Simulation summary

At the r2SCAN+SOC level, hole carriers in CH₄LiO₃P [No. 14] (remark: The holes are so heavy that they may hop rather than move in bands, which the calculation assumes) shows a highest power factor over relaxation time (300 K) of 10 ×10¹⁰ W/(m K² s), a highest power factor over relaxation time (600 K) of 14 ×10¹⁰ W/(m K² s) and a highest power factor over relaxation time (900 K) of 15 ×10¹⁰ W/(m K² s).